Calculations on Sr2InRuO6 (P21/c) with r2SCAN yield a computed band gap of 1.35 eV.